Simulation summary

Q: What does DFT (r2SCAN) give for tetragonal Mn-Fe-Co-Pd compound MnFeCoPd (P4mm, no. 99)?
A: The mean density of states in a window of roughly ±0.2 eV centred on EF is 0.644 states/eV per atom, the mean magnitude of the group velocity on the Fermi surface is 3.440 10⁵ m/s, the degree of spin polarisation around EF is -55.69 % and the largest on-site spin moment is 3.532 μ_B.

Q: What does SevenNet-l3i5 (machine-learned potential) give for tetragonal Fe-Pt compound Fe3Pt2 (P4/mmm, no. 123)?
A: The lowest ω_opt(Γ) (< 0 if imaginary) is 24.18 cm⁻¹.

Task: estimate the DFT (PBE) result for orthorhombic TeMoO6 (Pmm2, no. 25) (under 6 GPa pressure).
Answer: unit-cell parameter a 3.765 Å, unit cell dimension b 7.522 Å, length of lattice vector c 3.829 Å, volumetric mass density 4.893 g/cm³, average distance from each atom to its closest neighbor 1.849 Å and shortest bond length from Te to its first coordination sphere 1.883 Å

Q: What does B3LYP give for orthorhombic Pb2GeSiO8 (Cmm2, no. 35) (lattice parameters set to Sn2GeSiO8 values)?
A: The calculated direct band gap is 2.454 eV.

Task: estimate the DFT-LDA result for orthorhombic AlB5P6 (Amm2, no. 38) (remark: doubtful: it includes the strain energy of another functional's geometry).
Answer: formation energy per atom 0.2 eV/atom

Task: estimate the DFT (PBE) result for trigonal HfRuTiN3 (hafnium ruthenium titanium nitride) (P3m1, no. 156).
Answer: ρλ figure of merit for c-axis transport 9.890 10⁻¹⁶ Ω m²

Q: What does DFT (PBEsol) give for thortveitite-type yttrium pyrosilicate?
A: The me* is 0.51 m₀.

Q: What does MACE-MPA-0 (machine-learned potential) give for hexagonal vanadium monoselenide (P63/mmc, no. 194) (remark: not the ground state)?
A: The formation energy per atom is -0.5 eV/atom.

Task: estimate the MACE-MPA-0 (machine-learned potential) result for Nb2MoSi6 (C222) (-1.5% biaxial strain in the (001) plane).
Answer: volume per atom 14 A^3/atom

Task: estimate the DFT (PBEsol) result for orthorhombic Mn-Fe compound MnFe7 (Cmmm, no. 65).
Answer: calculated electronic band gap 0.0 eV

Task: estimate the HSE06@PBE result for a free-standing 2D crystal of Ge4SSeTe2 (biaxial strain ε∥ = +3.2%) (remark: doubtful: the step to a band edge, which was taken from another method's bands, may not hold here).
Answer: ionization potential (IP) 4.9 eV

Q: What does PBE+D3(BJ) give for PtO2 (P63mc) (-3% uniaxial strain along [1-100])?
A: The energy relative to the unstrained structure is 10.59 meV atom⁻¹ and the uniaxial stress (tension positive) is -8.983 GPa.

Task: estimate the DFT (PBE) result for trigonal Zn4SSeTe2 (P3m1, no. 156) (remark: without LO-TO splitting).
Answer: highest-frequency Γ mode without LO–TO splitting 291 cm⁻¹

Task: estimate the DFT (PBEsol) result for hexagonal LaH3O3 (P63, no. 173) (lattice parameters set to YH3O3 values).
Answer: calculated electronic band gap 4.8 eV

Task: estimate the DFT (PBEsol) result for hexagonal Fe6GaAs (iron gallium arsenide) (P-6m2, no. 187) (spin-paired calculation) (remark: doubtful: it includes the strain energy of another functional's geometry).
Answer: energy relative to the ferromagnetically initialized state 227.3 meV per Fe atom

Task: estimate the DFT (PBEsol) result for tetragonal SrPbTi2O6 (strontium lead titanium oxide) (I4mm, no. 107) (-1.5% [100] uniaxial strain).
Answer: calculated electronic band gap 2.1 eV
Experimentally, Pb0.5Sr0.5TiO3 (alloy) has an optical gap of 3.55 eV (film).

Q: What does GW (G0W0@PBEsol) give for trigonal Na3Li3P2 (sodium lithium phosphide) (P3m1, no. 156)?
A: The calculated direct band gap is 1.741 eV.

Task: estimate the HSE06@PBE result for orthorhombic tungsten(VI) oxide (Cmcm, no. 63) (+1.5% shear, axes [001] and [100]).
Answer: calculated electronic band gap 2.9 eV
When unstrained WO3 (P21/c) is measured, the band gap is 2.7 eV (indirect).

Task: estimate the DFT-LDA result for monoclinic Cd3ZnSe4 (cadmium zinc selenide) (Cm, no. 8).
Answer: average distance from the Se site to its 4 nearest neighbors 2.563 Å

Task: estimate the DFT (PBE) result for In6GaSb7 (R3m) (-0.8% biaxial strain in the (0001) plane).
Answer: volume per atom 35 A^3/atom

Q: What does SevenNet-l3i5 (machine-learned potential) give for hexagonal LiNa2CuSe2 (lithium sodium copper selenide) (P-6m2, no. 187) (-0.5% (0001) biaxial strain)?
A: The lowest ω_opt(Γ) (< 0 if imaginary) is 53.03 cm⁻¹.

Q: What does PET-OMAD-S (machine-learned potential) give for InGaSe2 (I222) (+1.2% biaxial strain in the (001) plane)?
A: The energy relative to the unstrained structure is 1.461 meV atom⁻¹ and the direction-averaged in-plane stress σip (positive for tension) is 0.784 GPa.

Task: estimate the r2SCAN+rVV10 result for rhombohedral Li-Co-Zn-In compound Li4CoZnIn2 (R3m, no. 160) (remark: doubtful: it includes the strain energy of another functional's geometry).
Answer: formation energy per atom -0.1 eV/atom

Task: estimate the DFT-LDA result for a sheet of InGaSeTe (-1.2% biaxial strain in its plane).
Answer: calculated direct band gap 0.252 eV

Task: estimate the DFT (PBE) result for tetragonal Zn2STe (P-4m2, no. 115) (-2.25% (110) biaxial strain).
Answer: harmonic mean of the directional hole effective masses 0.231 m₀, energy relative to the unstrained structure 6.038 meV atom⁻¹ and direction-averaged in-plane stress σip (positive for tension) -1.704 GPa

Task: estimate the HSE06@PBE result for kyawthuite (BiSbO4) (C2/c).
Answer: calculated electronic band gap 4.1 eV

Q: What does DFT (r2SCAN) give for CaMnC2O6 (R-3) (on the lattice of CaMgC2O6)?
A: The average distance from each atom to its closest neighbor is 1.475 Å and the average distance from the Mn site to its 6 nearest neighbors is 2.132 Å.

Q: What does rigid-ion Morse (force field) give for ZnSnO3 (C2/m) (+2% uniaxial strain along [010])?
A: The energy relative to the unstrained structure is 3.462 meV atom⁻¹ and the uniaxial stress (tension positive) is 4.521 GPa.

Task: estimate the rev-vdW-DF2 result for orthorhombic Ni2OSI2 (Pmm2, no. 25).
Answer: volume per atom 21 A^3/atom

Task: estimate the MACE-MPA-0 (machine-learned potential) result for rhombohedral ScGa2AlO6 (scandium gallium aluminum oxide) (R3, no. 146).
Answer: volume per atom 10 A^3/atom

Task: estimate the PBE+D3(BJ) result for TiSnS3Se (P3m1).
Answer: volumetric mass density 4.454 g/cm³, average distance from each atom to its closest neighbor 2.515 Å, unit-cell parameter a 3.556 Å, length of lattice vector c 11.63 Å and average distance from the Ti site to its 6 nearest neighbors 2.508 Å

Q: What does PBE+D2 give for rhombohedral In2PAs (R3m, no. 160) (remark: doubtful: it includes the strain energy of another functional's geometry)?
A: The ΔE (vs. R-3m phase) is -69.52 meV atom⁻¹.